Task: estimate the r²SCAN result for NiPt3Si4(001) surface [Pm, #6] (no spin).
Answer: surface energy σ 1.48 J m-2

Q: What does r²SCAN give for K2Pd6Si(111) surface [Fm-3m, #225]?
A: The surface energy σ is 0.72 J m-2.

Task: estimate the r²SCAN result for ordered ZrCoGa1.5Al3.5(112) surface [Cmm2, #35] (no spin).
Answer: surface energy σ 1.56 J m-2

Task: estimate the r²SCAN result for Ba3GeO5(111) surface [I4/mcm, #140].
Answer: surface energy σ 0.84 J m-2

Task: estimate the r²SCAN result for Hf4Pt2In5(10-1) surface [P2/m, #10].
Answer: surface energy σ 1.10 J m-2

Q: What does r²SCAN+rVV10 give for ordered LiMg0.75Zn2.25InS5(-221) surface [P1, #1]?
A: The surface energy σ is 0.73 J m-2.

Q: What does r²SCAN give for Sc3WRe5(100) surface [Imma, #74]?
A: The surface energy σ is 2.88 J m-2.

Q: What does r²SCAN+rVV10 give for the (011) surface of ZnIn16Al14SiP32 [P1]?
A: The surface energy σ is 1.00 J m-2.

Q: What does r²SCAN give for Hg3Nb13N12(0001) surface [P-6m2, #187]?
A: The surface energy σ is 0.24 J m-2.

Q: What does r²SCAN give for the (121) surface of BaNd4Os5Si15 [I4]?
A: The surface energy σ is 1.45 J m-2.

Task: estimate the r²SCAN result for TiTa2CN2(10-12) surface [P63/mmc, #194].
Answer: surface energy σ 2.57 J m-2

Task: estimate the r²SCAN+rVV10 result for Bi4Mg3Te9(10-2) surface [C2/m, #12].
Answer: surface energy σ 0.42 J m-2

Task: estimate the r²SCAN result for the (021) surface of Ti3BO [Pmn21].
Answer: surface energy σ 2.35 J m-2

Q: What does r²SCAN give for NaTlCu12Al16Th2O48(100) surface [F23, #196] (remark: may be polar)?
A: The surface energy σ is 1.84 J m-2.

Task: estimate the r²SCAN+rVV10 result for the (211) surface of La2Zr2O7 [Fd-3m].
Answer: surface energy σ 1.93 J m-2

Q: What does r²SCAN+rVV10 give for BiSiS3(0001) surface [R-3, #148]?
A: The surface energy σ is 0.13 J m-2.

Task: estimate the r²SCAN result for the (110) surface of La3Si2O [C2/c].
Answer: surface energy σ 0.75 J m-2

Q: What does r²SCAN+rVV10 give for the (110) surface of Al2O2(CN2) [Cmc21]?
A: The surface energy σ is 0.74 J m-2.

Q: What does r²SCAN give for Hf5Sn4(11-22) surface [P63/mcm, #193]?
A: The surface energy σ is 1.37 J m-2.

Task: estimate the r²SCAN+rVV10 result for GeSb2Se4(10-17) surface [R3m, #160] (remark: may be polar).
Answer: surface energy σ 0.40 J m-2

Q: What does r²SCAN give for InGaTeO6(10-10) surface [P321, #150]?
A: The surface energy σ is 1.49 J m-2.

Q: What does r²SCAN+rVV10 give for the (100) surface of K3LaF6 [Ia-3]?
A: The surface energy σ is 0.44 J m-2.

Q: What does r²SCAN give for Ac2GaN3(010) surface [C2/c, #15]?
A: The surface energy σ is 0.97 J m-2.

Task: estimate the LDA result for the (01-15) surface of Sc2ZrWRu4 [R-3m].
Answer: surface energy σ 2.66 J m-2